r2SCANh run on triclinic La₁₆AuIn₁₅O₄₈ (P1̄, #2) finished: volume per atom = 14 A^3/atom